Computed values

Compound  Symmetry  Case  measured  Theory  Remark  Surface energy γ [J m-2]
OsSbS(001) surface  P2<sub>1</sub>/c  5.8 Å thin film  -  DFT-PBEsol  -  1.34
PtPdSi<sub>2</sub> (platinum palladium silicide)  Pmc2<sub>1</sub>  (010) slab, 6.1 Å thin film  -  DFT-PBEsol  doubtful: it includes the strain energy of another functional's geometry  2.19
HfTa<sub>2</sub>C<sub>3</sub> (hafnium tantalum carbide)  P-3m1  (10-10) slab, 8.3 Å thin film  -  PET-MAD-S 1.6 (machine-learned potential)  -  4.03
RhSi (rhodium monosilicide)  P2<sub>1</sub>/c  (001) slab, 10.2 Å thin film  -  MS2  doubtful: it includes the strain energy of another functional's geometry  1.74
HfZrN<sub>2</sub> (hafnium zirconium nitride)  P4/mmm  (110) slab, 4.6 Å thin film  -  DFT-PBEsol  doubtful: it includes the strain energy of another functional's geometry  1.76
delta′-dititanium nitride(110) surface  -  4.4 Å thin film  -  DFT-PBEsol  -  3.00
TiTaGe<sub>2</sub>Si<sub>2</sub>(110) surface  F222  8.5 Å thin film  -  MACE-MPA-0 (machine-learned potential)  -  2.02
fcc metallic silver(001) surface  -  16.0 Å thin film  Ag (Fm-3m): mean surface energy 1.13 J/m² (solid-vapor interface)  DFT-PBEsol  doubtful: it includes the strain energy of another functional's geometry  1.10